DFT results

Na2OH6F6 (P21/c) | r²SCAN+rVV10 | energy per unit area required to peel a layer from the bulk 19.0 meV Å⁻²
Ti2NiAl3 (Cmcm) | DFT (r2SCAN) | formation energy from the elements -0.54 eV per atom
Rb2Sn(BO3)2 (R-3m) | DFT (r2SCAN) | elastic shear modulus 37 GPa | Young's modulus 95 GPa
KCuThSe3 (P21/m) | DFT (r2SCAN) | net magnetization 0.00 μB/atom